DFT results

(111) FeMoP surface [P4/nmm, #129] by RPBE → ΔE_N (RPBE) -1.08 eV
(110) Bi2CuSr7 surface [Cmc21, #36] by RPBE (remark: relaxed again to a volume 8% larger than its try's) → ΔE_N (RPBE) -1.04 eV
(010) InNi4Ho surface [Cmmm, #65] by RPBE → ΔE_N (RPBE) -0.09 eV
(11-21) hexagonal dimanganese phosphide surface by RPBE → ΔE_N (RPBE) -1.27 eV
(112) SnRh3Sc4 surface [P4/mmm, #123] by RPBE → ΔE_N (RPBE) -0.87 eV
(11-20) Al3Be2As3Te2 surface [R3m, #160] by RPBE → ΔE_N (RPBE) 0.81 eV
(111) AuNi4Ho surface [F-43m, #216] by RPBE → ΔE_N (RPBE) -0.73 eV
(100) Bi2NiBa5 surface [Pbam, #55] by RPBE → ΔE_N (RPBE) -0.93 eV
Sm2Tc3Ga [P63/mmc], (0001) surface by RPBE → ΔE_N (RPBE) -1.14 eV, ΔE_O (RPBE) -0.94 eV, RPBE adsorption energy difference E_ads(N) − E_ads(O) -0.20 eV
(11-21) NiMoP surface [P-62m, #189] by RPBE → ΔE_N (RPBE) -1.10 eV, ΔE_O (RPBE) -1.03 eV, RPBE adsorption energy difference E_ads(N) − E_ads(O) -0.07 eV
(0001) Ru3W surface [P63/mmc, #194], slab: large by RPBE → ΔE_N (RPBE) -1.12 eV, ΔE_O (RPBE) -0.79 eV, RPBE adsorption energy difference E_ads(N) − E_ads(O) -0.33 eV
Sm2HfN3 [C2/m] by RPBE → ΔE_N (RPBE) 0.33 eV
(010) Cu2NiLa2 surface [Cmcm, #63] by RPBE → ΔE_N (RPBE) -1.01 eV
(110) ZnBaLi4 surface [Pmmm, #47] by RPBE → ΔE_N (RPBE) -1.10 eV
(110) A15 Mo3Ge surface, slab: large by RPBE → ΔE_N (RPBE) -0.87 eV, ΔE_O (RPBE) -0.72 eV, RPBE adsorption energy difference E_ads(N) − E_ads(O) -0.15 eV
(11-20) Bi2PdBa6 surface [P-62m, #189] by RPBE (remark: relaxed again to a volume 10% larger than its try's) → ΔE_N (RPBE) -0.47 eV